Computed values

* bare monoclinic HfO2(-111), band of the symmetric Si-C stretch of CH3 bonded to Si (one mode per cell) at the reacting site after the step SiMe2(NMe2)2 → SiMe2(NMe2)* + NMe2*, 1.3 nm² cell: rev-vdW-DF2 (remark: the product may have lower forms) bond length averaged over the stretching bonds 1.860 Å
* hexagonal La2O3(0001) hydroxylated to 10.0 OH groups per nm², band of the O-H stretch of weakly hydrogen-bonded OH bonded to three La (the lower in wavenumber of 2 such; one mode per cell) at the reacting site before the step O-HfCl3* + H2O → O-HfCl2(OH)* + HCl (earlier: HfCl4 binds at O-H and loses Cl as HCl), 1.2 nm² cell: r²SCAN+rVV10 (remark: one of several forms of this termination) bond length averaged over the stretching bonds 0.969 Å, Cartesian IFC between the bonded atoms in the bond direction 46.7 eV/Å², HB length (H...Cl) 2.49 Å
* α-cristobalite SiO2(101) with 4.9 single silanols per nm², band of the O-C stretch of CH2 bonded to C and O (mixed with the C-C stretch of CH3 bonded to C; the 3rd highest in wavenumber of 3 such; one mode per cell) at the reacting site after the step O-H* + Hf(OEt)4 → O-Hf(OEt)3* + EtOH, 1.6 nm² cell: DFT (PBEsol) (remark: the product may have lower forms) bond length averaged over the stretching bonds 1.420 Å
* amorphous Al2O3 with 7.2 OH/nm², band of the Hf-Cl stretch of Cl bonded to Hf (one mode per cell) at the reacting site after the step O-H* + HfCl4 → O-HfCl3* + HCl, 1.1 nm² cell: rev-vdW-DF2 (remark: one small patch, and a learned potential made the glass; other bonds also changed, which the equation doesn't show; the product may have lower forms) bond length averaged over the stretching bonds 2.364 Å
* clean Al(111), band of the C-H stretch of CH bonded to two C and Ru (5 modes per cell) at the reacting site after the step RuCp2 → Ru(C5H5)* + C5H5*, 1.1 nm² cell: rev-vdW-DF2 (remark: the product may have lower forms) bond length averaged over the stretching bonds 1.090 Å
* bare Si(001)-2×1, band of the Ge-Si stretch of SiH bonded to two Cl and Ge (one mode per cell) at the reacting site after the step SiH2Cl2(g) → SiHCl2* + H* (at neighbouring atoms of two dimers in one row (bare Ge and bare Ge)), 2.4 nm² cell: r²SCAN+rVV10 (remark: the product may have lower forms) bond length averaged over the stretching bonds 2.359 Å, Cartesian IFC between the bonded atoms in the bond direction 9.2 eV/Å², assigned motion's contribution to the vibrational band 70 %
* β-Si3N4(0001) (NH2: 6.0 nm⁻², NH: 6.0 nm⁻²), band of the Si-N stretch of NH2 bonded to Si (2 modes per cell) at the reacting site before the step N-HfCl(NH2)2* + NH3 → N-Hf(NH2)3* + HCl (earlier: HfCl4 binds at N-H and loses Cl as HCl, then NH3 replaces the grafted group's Cl with NH2, releasing HCl (twice)), 1.5 nm² cell: r²SCAN+rVV10 bond length averaged over the stretching bonds 1.732 Å, Cartesian IFC between the bonded atoms in the bond direction 19.3 eV/Å²
* GaN(10-10) passivated with one NH2 group on every outermost Ga and one H atom on every outermost N, band of the antisymmetric N-H stretch of weakly hydrogen-bonded NH2 bonded to Ga (2 modes per cell) at the reacting site before the step N-H* + SiMe3(NMe2) → N-SiMe3* + HNMe2, 1.0 nm² cell: DFT (PBEsol) bond length averaged over the stretching bonds 1.027 Å